Computed values

Calculations on NaPd2GaSe4 [Pmmn] (elements: metals) with HSE06 hybrid DFT yield an energy of the cheapest swap of two unlike atoms of 1.56 eV.

Calculations on ThMgAsN [#129] (elements: metals) with r2SCAN meta-GGA (remark: another defect is cheaper) yield an energy of the cheapest swap of two unlike atoms of 6.14 eV.

Calculations on ThTe4 [#125] (elements: metals) with r²SCAN+rVV10 yield an energy of the cheapest swap of two unlike atoms of 3.01 eV.

With r2SCAN meta-GGA, we obtain for AuGaO2 [P42/mmc] an energy of the cheapest swap of two unlike atoms of 3.56 eV.

Calculations on IrBe [#221] (elements: metals) with r2SCAN meta-GGA yield an energy of the cheapest swap of two unlike atoms of 3.15 eV.

Calculations on Cu2ZnSiSe2S2 [#5] with r2SCAN meta-GGA yield an energy of the cheapest swap of two unlike atoms of 0.20 eV.

With r2SCAN meta-GGA, we obtain for fluorite-type platinum dialuminide (elements: metals) an energy of the cheapest swap of two unlike atoms of 3.32 eV.

With r2SCAN meta-GGA, we obtain for antiperovskite Mn3ZnN [Pm-3m] (elements: metals) an energy of the cheapest swap of two unlike atoms of 1.77 eV.